1. Cu2ZnGeS2Se2 (space group Fmm2): r2SCAN unit-cell parameter a 7.619 angstrom, lattice constant b 7.724 angstrom, c 10.92 angstrom, volumetric mass density 5.036 g/cm^3, mean NN distance 2.312 angstrom
2. AuPd$_{2}$Zr (space group I4/mmm, No. 139): r2SCAN unit-cell parameter a 4.062 angstrom, c 8.103 angstrom, volumetric mass density 12.45 g/cm^3, mean NN distance 2.869 angstrom
3. NaLiCuPS4 (space group I-4), -1.6% biaxial strain in the (001) plane: r2SCAN unit-cell parameter a 5.905 angstrom, c 8.958 angstrom, volumetric mass density 2.687 g/cm^3, mean NN distance 2.225 angstrom, smallest first-neighbour distance of lithium 2.451 angstrom, longest Li bond length in the first coordination shell 2.451 angstrom
4. Al3PSb2 (space group P3m1): r2SCAN unit-cell parameter a 4.201 angstrom, c 10.33 angstrom, volumetric mass density 3.740 g/cm^3, mean NN distance 2.519 angstrom